First-principles data

monoclinic Ag2U3S8 in #12 / r2SCAN+rVV10 / sulfur 3p band centre (filled states only, valence band top at zero) -2.92 eV
monoclinic K2Cr2UTe6 in #12 / r2SCAN+rVV10 / uranium 5f band centre (filled states only, valence band top at zero) -0.55 eV / Te 5s orbital occupancy per atom 1.8 / tellurium 5s band centre (filled states only, valence band top at zero) -10.72 eV / Te 5p orbital occupancy per atom 4.6 / tellurium 5p band centre (filled states only, valence band top at zero) -2.31 eV
monoclinic Cs2CrNp2S6 in #12 / r2SCAN+rVV10 / cesium 5p band centre (filled states only, valence band top at zero) -9.40 eV / chromium 3d band centre (filled states only, valence band top at zero) -2.80 eV / neptunium 5f band centre (filled states only, valence band top at zero) -0.98 eV / sulfur 3p band centre (filled states only, valence band top at zero) -3.06 eV
monoclinic Rb2MgPaS4 in #10 / r2SCAN+rVV10 / sulfur 3p band centre (filled states only, valence band top at zero) -3.51 eV
orthorhombic Tl2NiI2Cl2 in #69 / r2SCAN+U+rVV10 / iodine 5p band centre (filled states only, valence band top at zero) -1.53 eV / Cl 3p orbital occupancy per atom 5.5 / chlorine 3p band centre (filled states only, valence band top at zero) -3.14 eV
FeBON in Pmc21 / r2SCAN / nitrogen 2p band centre (filled states only, valence band top at zero) -5.11 eV
monoclinic K2Y2UTe6 in #12 / r2SCAN+rVV10 / tellurium 5s band centre (filled states only, valence band top at zero) -10.32 eV / tellurium 5p band centre (filled states only, valence band top at zero) -1.90 eV
monoclinic K2Li2USe4 in #12 / r2SCAN+rVV10 / potassium 3p band centre (filled states only, valence band top at zero) -14.19 eV / uranium 5f band centre (filled states only, valence band top at zero) -0.77 eV
tetragonal CeYZn2As2O2 in #99 / r2SCAN / zinc 3d band centre (filled states only, valence band top at zero) -8.31 eV / arsenic 4s band centre (filled states only, valence band top at zero) -11.65 eV / arsenic 4p band centre (filled states only, valence band top at zero) -3.49 eV
monoclinic Sr5P3 in #12 / r2SCAN+rVV10 / phosphorus 3p band centre (filled states only, valence band top at zero) -2.45 eV
trigonal Ba3AgU2S9 in #156 / r2SCAN+rVV10 / uranium 5f band centre (filled states only, valence band top at zero) -1.34 eV / S 3p orbital occupancy per atom 4.7 / sulfur 3p band centre (filled states only, valence band top at zero) -2.36 eV
monoclinic Cs2Cu3PuCl12 in #12 / r2SCAN+U+rVV10 / plutonium 5f band centre (filled states only, valence band top at zero) -1.09 eV / Cl 3p orbital occupancy per atom 5.5 / chlorine 3p band centre (filled states only, valence band top at zero) -1.96 eV
trigonal AcRhSbO6 in #163 / r2SCAN / antimony 5s band centre (filled states only, valence band top at zero) -8.34 eV / antimony 5p band centre (filled states only, valence band top at zero) -5.35 eV / oxygen 2p band centre (filled states only, valence band top at zero) -3.32 eV